First-principles data

MgZn$_{6}$Ga$_{6}$ (space group Immm, #71) | r²SCAN | imaginary part of the dielectric constant due to interband transitions at 0.5 eV: 203 | imaginary part of the dielectric constant due to interband transitions at 0.75 eV: 184 | imaginary part of the dielectric constant due to interband transitions at 1 eV: 122 | imaginary part of the dielectric constant due to interband transitions at 1.25 eV: 78 | imaginary part of the dielectric constant due to interband transitions at 1.5 eV: 57 | imaginary part of the dielectric constant due to interband transitions at 2 eV: 29
FrNa2NbS4 (space group I-42m) | r2SCAN+rVV10 | in-plane electron effective mass m*$_{ab}$: 1.3 m0 | electron effective mass along c: 0.97 m0
KCaCrO$_{4}$ (space group P2$_{1}$/m, #11) | r2SCAN+U | main component V$_{zz}$ of the EFG tensor at K: -1.36 ×10²¹ V/m² | asymmetry parameter η of the K EFG tensor: 0.17 | abs(C$_{Q}$) for K: 1.99 MHz | highest zero-field quadrupole resonance frequency of the K nuclei: 0.999 MHz | main component V$_{zz}$ of the EFG tensor at Ca: 1.95 ×10²¹ V/m² | asymmetry parameter η of the Ca EFG tensor: 0.58
Cs4KHg3F12 (space group Im-3m) | r²SCAN | Hg 5d partial density of states at the Fermi level per eV per Hg atom: 0.68 | F 2p partial density of states at the Fermi level per eV per F atom: 0.32
Ca$_{5}$ScIn$_{6}$ (space group Immm, #71) | r²SCAN | scandium 3d occupation number per atom: 1.8 | mean energy of the filled scandium 3d states measured from the Fermi level: -1.61 eV | indium 5s occupation number per atom: 1.5 | mean energy of the filled indium 5s states measured from the Fermi level: -5.42 eV | indium 5p occupation number per atom: 2.7 | mean energy of the filled indium 5p states measured from the Fermi level: -1.82 eV
Pd$_{6}$AgSb (space group P4/mmm, #123) | r²SCAN | nearest-neighbour spacing d(Pd–Pd): 2.78 angstrom | closest Pd–Ag contact distance: 2.80 angstrom | closest Pd–Sb contact distance: 2.80 angstrom
NiIrAs$_{6}$ (space group C2/m, #12) | r²SCAN | Drude plasma frequency: 2.22 eV | square root of the mean-square Fermi velocity: 2.94 ×10⁵ m/s | figure of merit ρ$_{0λ}$: 32.4 ×10⁻¹⁶ Ω m² | lowest Drude plasma frequency: 1.99 eV | maximum plasma frequency: 2.40 eV | ρ × λ (best axis): 26.0 ×10⁻¹⁶ Ω m²
Y2ScZn2 (space group Immm) | r²SCAN | Y local moment: 0.14 μB | Sc local moment: 0.22 μB